Computed values

At the DD-PBE0 level, a substitutional fluorine impurity (F_O) in amorphous In2O3 (O site, first-shell In at 2.12, 2.13, 2.26 and 2.36 Å in the undefected cell) (remark: a learned potential made the glass; not checked against measurements; one site in one model) shows a charge-state transition level (1+/1−) under the CBM of -1.57 eV. According to r2SCAN+rVV10, a free-standing rutile (P42/mnm) TiO2(110) slab with 4 cation layers (2×1 slab, coverage of 4 H2O per 38 Å² on each face) (remark: not checked against measurements) has a d_1,2 (cation layers numbered from the surface, mean of both surfaces) of 3.241 angstrom and a d_2,3 (cation layers numbered from the surface, mean of both surfaces) of 3.260 angstrom. At the r2SCAN with HSE06 band edges level, Mg on Ga's site in wurtzite GaN (space group P63mc) (in the growth that favours it most, with chemical potentials relative to the elements of -0.85 eV for Mg and -0.27 eV for Ga) (remark: not checked against measurements) shows a defect formation energy ΔHD,q (q = 0, EF = EV) of 2.18 eV, a defect formation energy ΔHD,q (q = -1, EF = EV) of 2.50 eV and a defect formation energy at mid-gap of 0.89 eV. At the PBE0-D3(BJ)/SMD//B3LYP-D4 level, aqueous Ta-O scission with HF as the etching species (TaO(OH)2-OTaO(OH)2 cluster for Ta2O5) (with 3 extra explicit water molecules and 1 M etchant, route where the new group first attaches to the metal) (remark: this method missed its lab check; the metal has fewer neighbors than in many solids, so may react far more easily than its film; the metal may hold too few waters; ωB97M-V's barriers on metals are below measured ones; forms with a further bridge, which can be much lower, were left out) shows a largest free energy barrier at 25 °C measured from the reactants or any preceding minimum of 82.4 kJ/mol and a log₁₀(k_TST/s⁻¹) per bond (25 °C, [etchant] = 1 M) of -1.6. According to r2SCAN+rVV10, B2H6 on fluorinated α-Al2O3(0001), bridging F density 15.3 × 10¹⁴ cm⁻² (coverage 0.73 × 10¹⁴ cm⁻², molecular state) has a shortest non-bonded adsorbate B to surface F distance of 3.05 angstrom and a largest change in boron-hydrogen bond length on adsorption of 0.003 angstrom. According to PBEsol ΔSCF on r2SCAN+rVV10 geometries, an N atom (in C2H6N; bonded to 2 C, and to Hf of the surface) of reacted SiMe2(NMe2)2 (split into C4H12NSi (on Hf and O) and C2H6N (on Hf)) on bare m-HfO2(-111) surface (coverage = 0.76/nm2) (remark: not checked against measurements; other products may be lower) has a nitrogen 1s core-level shift (CLS) vs. the N atom with 2 C and one Si as nearest neighbours in the free SiMe2(NMe2)2 molecule of -1.24 eV. At the r2SCAN ΔSCF on r2SCAN+rVV10 geometries level, a C atom (in CH3Zn; bonded to 3 H and Zn) of reacted ZnMe2 (split into CH3Zn (on Ru) and CH3 (on Ru)) on bare Ru(0001) slab (coverage = 0.99/nm2) (remark: its lab check passed, but had no case like this; other products may be lower; a charge-transfer final state, so the main line may lie higher) shows a binding energy of the C 1s photoemission line (zero at the Fermi level, calibrated using one measured line) of 282.81 eV. According to r2SCAN, Ag on Ge's site in diamond-cubic Ge (space group Fd-3m) (net spin 1 μB at charge 0 and 2 μB at charge -1) (remark: the spin is unsure; depends on the cell's size; this method missed its lab check) has an acceptor ionization energy (0/1−) of 0.18 eV and a charge-state transition level (0/1−) under the CBM of 0.26 eV. In the lab, Ge (Fd-3m) shows a defect level above the valence band of 0.1 eV (for Ag, acceptor, 0/-, substitutional, DLTS) and a defect level below the conduction band of 0.09 eV (for Ag, acceptor). According to PBEsol ΔSCF on r2SCAN+rVV10 geometries, an N atom (bonded to 2 C and Zr, and to Ga of the surface) of intact adsorbed Zr(NMe2)4 on a-InGaZnO4 with OH coverage of 6.9 nm⁻² (coverage = 0.86/nm2) (remark: not checked against measurements; one small patch, and a learned potential made the glass; the surface is metastable, as it has a lower form; at best metastable, as a reacted form is lower) has a binding-energy shift of the N 1s photoelectron peak relative to the N site bonded to 2 C and Zr in the gas-phase TDMAZ precursor of 0.49 eV. At the transition-state theory on PBE0-D3(BJ) level, the gas-phase reaction La(NiPr2)3 → LaH(NiPr2)2 + iPrN=CMe2 (remark: not checked against measurements; the saddle lies below the separated products) shows a log10(k∞/s⁻¹) at 200 °C of 0.5, a log10(k∞/s⁻¹) at 300 °C of 4.2 and a log10(k∞/s⁻¹) at 400 °C of 5.6. According to r2SCAN-D4//ωB97X-D3(BJ), the gas-phase ion-pair formation e⁻ + CFCl3 → CFCl2⁺ + Cl⁻ + e⁻ (remark: not checked against measurements) has a thermochemical threshold Eth(0 K) of 7.68 eV. At the PBE0-D3(BJ) level, gaseous W(O)HF3 shows a magnitude of the dipole moment of 0.58 D, an ε_HOMO of -10.20 eV, a calculated HOMO/LUMO gap, ΔEH-L of 6.39 eV, a ZPVE of 48.0 kJ/mol, a standard absolute molar entropy, 298 K of 335 J/(mol K) and a harmonic vibrational frequency of the most intense IR band of 698 1/cm.